Calculated properties

At the PBEsol level, Ba2PtI [P21/m] shows a polycrystalline transverse sound velocity of 1.342 km/s and a Debye temperature from elastic wave velocities of 136.8 K.

According to MACE-MPA-0 (machine-learned potential), Co9Cu2Pd [Immm] has a polycrystalline transverse sound velocity of 3.098 km/s and a Debye temperature from elastic wave velocities of 455.1 K.

According to r2SCAN, CdSb2 [Pna21] has a polycrystalline transverse sound velocity of 1.746 km/s and a Debye temperature from elastic wave velocities of 176.0 K.

According to PET-OMAD-S (machine-learned potential), Sr2Lu2AgAuS6 [Amm2] has a polycrystalline transverse sound velocity of 1.756 km/s and a Debye temperature from elastic wave velocities of 210.8 K.

At the MACE-MPA-0+D3(BJ) (machine-learned potential) level, AgAlSnTe2S2 [C2] shows a polycrystalline transverse sound velocity of 1.597 km/s and a Debye temperature from elastic wave velocities of 176.5 K.

At the r2SCAN level, Fe2GeS4 [I-42m] shows a polycrystalline transverse sound velocity of 2.524 km/s and a Debye temperature from elastic wave velocities of 304.0 K.

At the HSEsol level, PbSb2O6 [C2/m] shows a polycrystalline transverse sound velocity of 2.647 km/s and a Debye temperature from elastic wave velocities of 357.6 K.

According to PBEsol, MgPbP2O8 [C2/m] has a polycrystalline transverse sound velocity of 3.231 km/s and a Debye temperature from elastic wave velocities of 464.8 K.

At the HISS level, Na3LuBrCl5 [P1] shows a polycrystalline transverse sound velocity of 1.812 km/s and a Debye temperature from elastic wave velocities of 200.6 K.

At the PBEsol level, ScSbS2 [P1] shows a polycrystalline transverse sound velocity of 2.016 km/s and a Debye temperature from elastic wave velocities of 232.9 K.

According to LDA, Sc6SiGeC2 [Fm-3m] has a polycrystalline transverse sound velocity of 4.861 km/s and a Debye temperature from elastic wave velocities of 627.8 K.

At the PET-OMAD-S (machine-learned potential) level, PbCd5Te2S4 [P1] shows a polycrystalline transverse sound velocity of 1.345 km/s and a Debye temperature from elastic wave velocities of 147.6 K.

At the PBEsol level, Hf4Ir4Bi3Sb [P-43m] shows a polycrystalline transverse sound velocity of 2.089 km/s and a Debye temperature from elastic wave velocities of 250.9 K.

At the MACE-MPA-0+D3(BJ) (machine-learned potential) level, Al3GaGeAs2Se [Cm] shows a polycrystalline transverse sound velocity of 2.713 km/s and a Debye temperature from elastic wave velocities of 317.8 K.

At the PET-OMat-S+D3(BJ) (machine-learned potential) level, LiAgB2S4 [I-4] shows a polycrystalline transverse sound velocity of 2.928 km/s and a Debye temperature from elastic wave velocities of 396.5 K.

At the PBEsol level, Be2Mg2STe3 [Pmm2] shows a polycrystalline transverse sound velocity of 2.193 km/s and a Debye temperature from elastic wave velocities of 251.3 K.

At the PBEsol level, GaAl5N5As [R3] shows a polycrystalline transverse sound velocity of 4.676 km/s and a Debye temperature from elastic wave velocities of 673.0 K.

According to MACE-MPA-0 (machine-learned potential), IrRh5Si4 [C2/m] has a polycrystalline transverse sound velocity of 3.072 km/s and a Debye temperature from elastic wave velocities of 422.9 K.

According to PET-MAD-S 1.6 (machine-learned potential), Mg5Se2STe2 [Cm] has a polycrystalline transverse sound velocity of 2.221 km/s and a Debye temperature from elastic wave velocities of 243.6 K.

At the PBEsol level, La2Ru3Mn [R-3m] shows a polycrystalline transverse sound velocity of 1.325 km/s and a Debye temperature from elastic wave velocities of 171.1 K.

According to PBEsol, Zn6SeTe5 [Pmm2] has a polycrystalline transverse sound velocity of 2.085 km/s and a Debye temperature from elastic wave velocities of 231.2 K.

At the PBEsol level, NaAgGe2H6 [Pm] shows a polycrystalline transverse sound velocity of 1.362 km/s and a Debye temperature from elastic wave velocities of 188.2 K.

At the PET-OMAD-S+D3(BJ) (machine-learned potential) level, ZnInGaSeS2Te [P1] shows a polycrystalline transverse sound velocity of 2.116 km/s and a Debye temperature from elastic wave velocities of 242.8 K.

According to PET-OMAD-S (machine-learned potential), AuInTeSe [P1] has a polycrystalline transverse sound velocity of 1.204 km/s and a Debye temperature from elastic wave velocities of 132.6 K.

At the SevenNet-0 (machine-learned potential) level, MgCd5S4TeSe [Cm] shows a polycrystalline transverse sound velocity of 1.759 km/s and a Debye temperature from elastic wave velocities of 194.5 K.

According to PET-OMat-S (machine-learned potential), Fe6MnPdB4 [Amm2] has a polycrystalline transverse sound velocity of 3.623 km/s and a Debye temperature from elastic wave velocities of 566.5 K.

According to PBEsol, Hg4STeSe2 [Cm] has a polycrystalline transverse sound velocity of 1.295 km/s and a Debye temperature from elastic wave velocities of 141.1 K.

According to PBEsol, Mn2FeOsSi8 [I4/mmm] has a polycrystalline transverse sound velocity of 4.466 km/s and a Debye temperature from elastic wave velocities of 626.0 K.

According to PBEsol, RbK3Na4S4 [I4mm] has a polycrystalline transverse sound velocity of 2.433 km/s and a Debye temperature from elastic wave velocities of 272.8 K.

According to PET-OMAD-S (machine-learned potential), BaSrIn2N2 [Imma] has a polycrystalline transverse sound velocity of 2.251 km/s and a Debye temperature from elastic wave velocities of 266.4 K.

According to r2SCAN+D3(BJ), Cd4SbAs3Br4 [Cm] (remark: doubtful: it relaxed to a cell whose proportions differ from the given one's by over 8%) has a polycrystalline transverse sound velocity of 1.489 km/s and a Debye temperature from elastic wave velocities of 156.9 K.

According to PBEsol, Na2YSbSe4 [P2/m] has a polycrystalline transverse sound velocity of 2.275 km/s and a Debye temperature from elastic wave velocities of 256.5 K.